Calculated properties

We ran ωB97M-V//ωB97X-D3(BJ) on the gas-phase ion-pair formation e⁻ + GeH(NMe2) → GeH⁺ + NMe2⁻ + e⁻ (remark: not checked against measurements) and found that its thermochemical onset at 0 K is 10.48 eV.
When the gas-phase ion-pair formation e⁻ + Si(NEtMe)(OMe)2 → Si(OMe)2⁺ + NEtMe⁻ + e⁻ is calculated with ωB97M-V//ωB97X-D3(BJ) (remark: not checked against measurements), the thermochemical onset at 0 K is 9.78 eV.
We ran B2GP-PLYP-D3(BJ)//ωB97X-D3(BJ) on the gas-phase dissociative electron attachment e⁻ + MoO2Cl(OEt) → MoO2Cl + OEt⁻ (remark: not checked against measurements) and found that its thermochemical onset at 0 K is 2.79 eV.
We ran r2SCAN-D4//ωB97X-D3(BJ) on the gas-phase dissociative electron attachment e⁻ + SiCpMe → SiMe + Cp⁻ (remark: not checked against measurements) and found that its thermochemical onset at 0 K is 1.23 eV.
We ran r2SCAN-D4//ωB97X-D3(BJ) on gas-phase dissociative attachment (e + Zr(NH₂)₄ → NH₂⁻ + Zr(NH₂)₃) (remark: not checked against measurements) and found that its thermochemical onset at 0 K is 3.48 eV.
We ran CCSD(T)//ωB97X-D3(BJ) on the gas-phase ion-pair formation e⁻ + GaHMe → GaH⁺ + CH3⁻ + e⁻ (remark: not checked against measurements) and found that its thermochemical onset at 0 K is 9.86 eV.
We ran PBE0-D3(BJ)//ωB97X-D3(BJ) on gas-phase dissociative attachment (e + CHF₂OCH₃ → OCH₃⁻ + CHF₂) (parent molecule: difluoromethyl methyl ether) (remark: not checked against measurements) and found that its thermochemical onset at 0 K is 2.69 eV.
When the gas-phase dissociative electron attachment e⁻ + Mo(MeCp)(CO)2 → Mo(CO)2 + MeCp⁻ is calculated with B2GP-PLYP-D3(BJ)//ωB97X-D3(BJ) (remark: not checked against measurements; a ground state's spin is unsure), the thermochemical onset at 0 K is 2.96 eV.
When the electron-impact fragmentation of CF₂ClBr gas into the cation CF₂Cl⁺ and the atomic anion Br⁻ is calculated with PBE0-D3(BJ)//ωB97X-D3(BJ) (remark: not checked against measurements), the thermochemical onset at 0 K is 7.96 eV.
When the gas-phase dissociative electron attachment e⁻ + In(NMe2)2 → In(NMe2)⁻ + NMe2 is calculated with B2GP-PLYP-D3(BJ)//ωB97X-D3(BJ) (remark: not checked against measurements), the thermochemical onset at 0 K is 0.49 eV.
We ran ωB97M-V//ωB97X-D3(BJ) on the gas-phase dissociative ionization e⁻ + SnMe3Ph → SnMe3 + Ph⁺ + 2 e⁻ (remark: not checked against measurements) and found that its thermochemical onset at 0 K is 11.51 eV.
When the gas-phase reaction e + RhH(CO)₂ → CO⁺ + RhH(CO) + 2e is calculated with PBE0-D3(BJ)//ωB97X-D3(BJ) (remark: not checked against measurements), the thermochemical onset at 0 K is 15.72 eV.
We ran ωB97M-V//ωB97X-D3(BJ) on gas-phase dissociative attachment (e + SiCl(OH)₃ → OH⁻ + SiCl(OH)₂) (remark: not checked against measurements) and found that its thermochemical onset at 0 K is 4.09 eV.
When the gas-phase dissociative electron attachment e⁻ + ZrCl(OEt) → Zr(OEt) + Cl⁻ is calculated with B2GP-PLYP-D3(BJ)//ωB97X-D3(BJ) (remark: not checked against measurements; a ground state's spin is unsure; spin-contaminated), the thermochemical onset at 0 K is 1.68 eV.
When dissociative electron attachment to gas-phase HfCl₄(OH₂) producing HfCl₄⁻ and H₂O is calculated with r2SCAN-D4//ωB97X-D3(BJ) (remark: not checked against measurements), the thermochemical onset at 0 K is -0.50 eV.
We ran r2SCAN-D4//ωB97X-D3(BJ) on the gas-phase ion-pair formation e⁻ + WCl5(OiPr) → WCl5⁻ + OiPr⁺ (rearranged) + e⁻ (remark: not checked against measurements) and found that its thermochemical onset at 0 K is 5.65 eV.